Formula & System & Method & Remark & NQCC C_Q for ¹⁷O [MHz] & η$_Q$ \\
\hline
low-density amorphous InGaZnO$_4$ (5.24 g/cm³) & O atom (bonded to 1 In, 1 Ga and 1 Zn; 2.85 Å from the defect) at interstitial H (charge -1; as H on metal; nearest metals In at 1.8 Å, In at 1.9 Å, Zn at 2.8 Å, Zn at 3.0 Å and Zn at 3.3 Å) & r2SCAN & such values missed their lab check; a learned potential made the glass; usually not the lowest form at this charge; includes a lasting rearrangement of the glass & 4.76 & 0.62 \\